optB88-vdW predicts that SnSr$_2$Se$_5$ [#18] has a formation enthalpy of -1.26 eV atom⁻¹.